Simulation summary

crystal  space group  functional  me* [m0]
orthorhombic NO4Rb2Tl  Imm2  r²SCAN  0.87
cubic H6LuRbRu  F-43m  HLE16  0.99
tetragonal CaFI  P4/nmm  WC  0.72
orthorhombic Cd5S4Se2Zn  Pmm2  WC  0.10